First-principles data

## clean Mo(110) compared with amorphous SiO<sub>2</sub> with an OH density of 4.1 nm⁻², initial uptake of MoCl5 after the inhibitor butanal (100 Pa; a layer with a one-molecule gap in each cell wherever it stays), under 10 Pa of precursor
transition-state theory on optB88-vdW//r²SCAN+rVV10 (no better than guessing on published processes) results
remark: r2SCAN+rVV10 missed its lab check on sticking probabilities; first steps on ideal surfaces, not a film's selectivity; one patch of a glass that a learned potential made; the limits are for a further step that takes 1 s or no time; the slab has a lower form; this approach missed its lab check on selectivity; uptake on Mo(110) is rough; uptake on SiO2 may be too low
minimum log10 ratio of the uptake rate on Mo(110) to that on SiO<sub>2</sub> at 250 °C: -2.8
minimum log10 ratio of the uptake rate on Mo(110) to that on SiO<sub>2</sub> at 400 °C: -3.7
minimum log10 ratio of the uptake rate on Mo(110) to that on SiO<sub>2</sub> at 550 °C: -4.4
upper bound on log10 of the uptake-rate ratio, Mo(110) to SiO<sub>2</sub>, at 250 °C: 0.0
upper bound on log10 of the uptake-rate ratio, Mo(110) to SiO<sub>2</sub>, at 400 °C: 0.4
upper bound on log10 of the uptake-rate ratio, Mo(110) to SiO<sub>2</sub>, at 550 °C: 1.0